Simulation summary

r2SCANh run on Li2CaSn2Te4 (R3m) finished: calculated band gap = 1.3 eV
Boltzmann equation in r2SCAN run on HfB2O5 (P21/c, #14), temperature: 300 finished: mean lattice thermal conductivity at 300 K by the Boltzmann equation in r2SCAN = 13.16 W/(m K), lattice thermal conductivity in its worst direction at 300 K by the Boltzmann equation in r2SCAN = 11.83 W/(m K), ratio of the best direction's lattice thermal conductivity to the worst's at 300 K by the Boltzmann equation in r2SCAN = 1.33, mean width of the phonons, as a share of their frequency, at 300 K by the Boltzmann equation in r2SCAN = 0.87 %, share of the lattice thermal conductivity that is tunnelling between modes at 300 K by the Boltzmann equation in r2SCAN = 3.53 %